First-principles data

[HSE06] Na4KGeAs3 [Pnma, No. 62]: calculated lowest direct bandgap = 1.26 eV, calculated band gap with SOC = 1.08 eV